Calculated properties

We ran r2SCAN+rVV10 on In2Te3 in P-3m1 and found that its exfoliation energy is 21.5 meV/Å².
When LuY7Mo8F48 in R-3 is calculated with r2SCAN+U (remark: the magnetic order is undecided), the net magnetic moment is 0.0 μB per atom.
We ran the study of doping limits (r2SCAN, against HSE06's band edges) on KZn4P3 in P4/mmm and found that its p-type doping limit above the valence-band top is -0.23 eV and its n-type doping limit below the conduction-band bottom is -0.04 eV.
When Ba2GeSe4 in Pnma is calculated with r2SCAN+rVV10, the net magnetic moment is 0.0 μB per atom.
We ran derived from HSE06, and from the study of doping limits (r2SCAN, against HSE06's band edges) on CuPN2 in I-42d and found that its span between the two doping limits is 2.33 eV.
We ran r2SCAN+rVV10 on AlPO4 in Cmcm and found that its formation energy is -2.9 eV per atom. When AlPO4 (berlinite, P3121) is measured, the formation enthalpy is -1692 kJ/mol (298 K).
When ThNb2O7 in C2/m is calculated with r²SCAN, the net magnetic moment is 0.0 μB per atom.
When NbO(100) in Pm-3m (slab: large) is calculated with the study of adsorption in HSE06 (starting from r2SCAN's structures), the adsorption energy of OH by HSE06 is -1.46 eV.
We ran rev-vdW-DF2 on 1T-TiS2 and found that its net magnetic moment is 0.0 μB per atom.
We ran r²SCAN on ZnV2O6(100) in C2/m and found that its adsorption energy of whole H2 in r2SCAN is -0.18 eV.
When Ba3PbN in P63/mmc is calculated with r²SCAN, the volume is 35 Å³ per atom.
When wurtzite-derived Mg2SbN3 in Cmc21 (face: (1 0 0), atoms: as cut) is calculated with a search for surface states (r2SCAN), the calculated part of the gap that surface states fill is 0.19 eV, the calculated reach of filled surface states into the gap is 0.01 eV and the calculated reach of empty surface states into the gap is 0.18 eV.
When Ge3Te4(01-18) in R-3m is calculated with r2SCAN+D4, the surface energy is 0.3 J/m².
When RbLiCeO3 in Cmcm is calculated with HSE, the calculated least direct gap is 4.27 eV.
We ran r²SCAN on LaAu2Al3 in C2/m and found that its density is 8.50 g/cm³, its energy above competing phases is 32 meV/atom, its cohesive energy is 4.31 eV/atom and its states at Fermi level is 0.32 per eV per atom.
When Dy3Rh2In3(10-10) in P-62m is calculated with RPBE, the adsorption energy of H by RPBE is -0.40 eV, the adsorption energy of S by RPBE is -2.15 eV and the adsorption energy of H less that of S by RPBE is 1.75 eV.
We ran r²SCAN on Hf2Se(0001) in P63/mmc and found that its work function is 4.9 eV.
We ran r2SCAN+rVV10 on NiOsSb4 in P2/m and found that its bulk modulus is 114 GPa.
When CaHf4N6 in C2/m is calculated with r²SCAN, the shear modulus is 95 GPa and the Young's modulus is 238 GPa.
We ran r²SCAN on layered perovskite Na2La2Ti3O10 and found that its density is 4.94 g/cm³, its energy above competing phases is 6 meV/atom and its cohesive energy is 6.38 eV/atom.
When BaIn4Se7 in Pmn21 is calculated with the study of doping limits (r2SCAN+rVV10, against HSE06's band edges), the n-type doping limit below the conduction-band bottom is 0.28 eV.
We ran r²SCAN on the (10-13) surface of Ba2CaO3 in P-3m1 and found that its surface energy is 0.6 J/m².
When CaZn2As2 in P-3m1 is calculated with rev-vdW-DF2, the density is 5.11 g/cm³ and the energy above competing phases is -79 meV/atom. When it is measured, the density is 5.06 g/cm³ (CaAl2Si2 type, X-ray density, X-ray diffraction).
When BaS2 in C2/c is calculated with evGW0 from r2SCAN, the least direct gap by evGW0 is 3.80 eV.